First-principles data

[rev-vdW-DF2] hexagonal TaWSe4 (P-6m2, No. 187), neutral vacancy on the Ta sublattice (V_{Ta}), supercell of 24 atoms: density of states within about 0.4 eV of the Fermi level = 0.303 states/eV per atom
[BEEF-vdW] tetragonal Fe4CoAl5 (P4/mmm, No. 123), Au dopant on a Co site (Au_{Co}), site fraction 1/4: density of states within about 0.4 eV of the Fermi level = 0.936 states/eV per atom, spin polarisation near the Fermi level = -50.58 %, largest spin moment on one atom = 1.169 μB
[HSE06 hybrid DFT] monoclinic ordered Hf0.6Ti0.4C (C2/m, No. 12), Ta dopant on a Ti site (Ta_{Ti}), site fraction 1/6: density of states within about 0.4 eV of the Fermi level = 0.111 states/eV per atom
[DFT-LDA] tetragonal Co5NiSe8 (I-4m2, No. 119), neutral native Ni interstitial (Ni_{i}), supercell of 28 atoms: density of states within about 0.4 eV of the Fermi level = 0.602 states/eV per atom
[r2SCAN+SOC] orthorhombic La2AgSi3 (Fmmm, No. 69), neutral vacancy on the Si sublattice (V_{Si}) (site 1 of 2), supercell of 24 atoms: density of states within about 0.4 eV of the Fermi level = 0.506 states/eV per atom
[GGA-PBEsol] hexagonal HfTi6SiC4 (P-6m2, No. 187), Ag dopant on a Ti site (Ag_{Ti}) (site 2 of 3), site fraction 1/24: density of states within about 0.4 eV of the Fermi level = 0.453 states/eV per atom
[HISS] cubic SrCu3O4 (Pm-3n, No. 223): density of states within about 0.4 eV of the Fermi level = 0.324 states/eV per atom
[DFT-LDA] tetragonal ordered Y2NiAl0.5Ga0.5 (P4/mmm, No. 123): density of states within about 0.4 eV of the Fermi level = 0.661 states/eV per atom
[r2SCAN+SOC] tetragonal TaCu2Al (P4mm, No. 99), neutral Al-on-Ta antisite (Al_{Ta}), supercell of 32 atoms: density of states within about 0.4 eV of the Fermi level = 0.384 states/eV per atom
[r2SCAN meta-GGA] monoclinic Sr2Ca2Au (C2/m, No. 12), neutral vacancy on the Au sublattice (V_{Au}), supercell of 30 atoms: density of states within about 0.4 eV of the Fermi level = 1.031 states/eV per atom
[GAM] monoclinic Ca3ScNBiSb (C2/c, No. 15): density of states within about 0.4 eV of the Fermi level = 0.137 states/eV per atom, energy of mixing from Ca3ScNSb2 and Ca3ScNBi2 in the Immm structure = 3.673 meV/atom
[SG4] 2H-tantalum diselenide (P6_3/mmc, No. 194): density of states within about 0.4 eV of the Fermi level = 0.645 states/eV per atom
[HSE06+D3(BJ)] HfPt3Se6Te2 (P3m1), P substituting for Se (site 2 of 6), 1 in 18: density of states within about 0.4 eV of the Fermi level = 0.189 states/eV per atom
[GGA-PBEsol] tetragonal Ca2PdCu4Ge3 (P-4m2, No. 115), neutral vacancy on the Ca sublattice (V_{Ca}), supercell of 30 atoms: density of states within about 0.4 eV of the Fermi level = 0.421 states/eV per atom
[r2SCAN+rVV10] triclinic Fe4Rh4Ni5 (P-1, No. 2), neutral Ni-on-Rh antisite (Ni_{Rh}), supercell of 26 atoms: density of states within about 0.4 eV of the Fermi level = 0.672 states/eV per atom, spin polarisation near the Fermi level = -42.48 %, net spin moment of the cell = 39.16 μB, largest spin moment on one atom = 3.274 μB
[DFT-LDA] orthorhombic RhPd2Cu5 (Fmmm, No. 69), Pt dopant on a Rh site (Pt_{Rh}), site fraction 1/4: density of states within about 0.4 eV of the Fermi level = 0.850 states/eV per atom
[optB88-vdW] rhombohedral LaRuPd2Al4 (R-3m, No. 166), neutral N interstitial (N_{i}), supercell of 32 atoms: density of states within about 0.4 eV of the Fermi level = 0.371 states/eV per atom
[r2SCAN+SOC] tetragonal SrPtGa3 (I4mm, No. 107), Au dopant on a Pt site (Au_{Pt}), site fraction 1/5: density of states within about 0.4 eV of the Fermi level = 0.390 states/eV per atom
[rev-vdW-DF2] hexagonal ZrTaMo2S8 (P-6m2, No. 187): density of states within about 0.4 eV of the Fermi level = 0.303 states/eV per atom
[GAM] CaMg6Zn6 (P6/mmm): density of states within about 0.4 eV of the Fermi level = 0.306 states/eV per atom
[r2SCAN meta-GGA] hexagonal Ca5Ir3O12 (P-62m, No. 189): density of states within about 0.4 eV of the Fermi level = 0.499 states/eV per atom
[DFT-LDA] orthorhombic NiZn2O4 (Imma, No. 74): density of states within about 0.4 eV of the Fermi level = 0.375 states/eV per atom
[DFT-LDA] HfB12 (Fm-3m), Ga substituting for B, 8.33% Ga: density of states within about 0.4 eV of the Fermi level = 0.122 states/eV per atom
[GGA-PBEsol] Fe3Ge (Pm-3m), Ni substituting for Ge, 1 in 8: density of states within about 0.4 eV of the Fermi level = 0.798 states/eV per atom, spin polarisation near the Fermi level = -36.88 %, largest spin moment on one atom = 2.256 μB
[SG4] Ti3Fe (Cmcm), neutral Ti vacancy (14-fold site), 24-atom cell: density of states within about 0.4 eV of the Fermi level = 1.314 states/eV per atom
[GGA-PBEsol] trigonal GaB2P3 (P3m1, No. 156): density of states within about 0.4 eV of the Fermi level = 0.086 states/eV per atom
[r2SCAN meta-GGA] tetragonal Ti3Cu (P4/mmm, No. 123), neutral Cu-on-Ti antisite (Cu_{Ti}) (next to 4 Cu and 8 Ti), supercell of 32 atoms (remark: doubtful: the average over energy may be far from the value at the Fermi level itself, and can even change the other way): density of states within about 0.4 eV of the Fermi level = 0.983 states/eV per atom
[PBEsol+SOC] rhombohedral V3Cr3Pd2 (R32, No. 155): density of states within about 0.4 eV of the Fermi level = 1.256 states/eV per atom, largest spin moment on one atom = 1.164 μB, largest orbital moment on one atom, in size = 0.007 μB, energy of mixing from V3Pd and Cr3Pd in the Pm-3n structure = -5.898 meV/atom
[vdW-DF2] monoclinic Cs2TaF2Br4 (C2/m, No. 12): density of states within about 0.4 eV of the Fermi level = 0.316 states/eV per atom
[rVV10] NbSnS2Se2 (P-3m1), neutral S interstitial, 24-atom cell: density of states within about 0.4 eV of the Fermi level = 0.311 states/eV per atom
[r2SCAN+SOC] tetragonal LaIn2Sn (P4/mmm, No. 123), Sr dopant on a La site (Sr_{La}), site fraction 1/8: density of states within about 0.4 eV of the Fermi level = 0.479 states/eV per atom
[GGA-PBEsol] Si4GeSn3 (P3m1), In substituting for Sn (site 1 of 3), 8.33% In: density of states within about 0.4 eV of the Fermi level = 0.127 states/eV per atom